With HSE, we obtain for the (100) surface of ZnAlON (Pca21) (ending in ZnAlON over ZnAlON, from the bulk band edges) an ionization energy of 6.8 eV.
With HSE, we obtain for β-SnF$_2$(101) (Sn termination above F, from the bulk band edges) an ionization energy of 6.2 eV.
Calculations on huntite-type NdFe3(BO3)4(11-23) surface (O-terminated, with 2 O and B beneath, from the bulk band edges) with HSE (remark: 4f levels left out) yield an ionization energy of 7.6 eV.
With HSE, we obtain for MgCdGe$_2$As$_4$(101) (I$\bar{4}$, #82) (a half-occupied layer of As termination above Cd, from the bulk band edges) an ionization energy of 4.9 eV.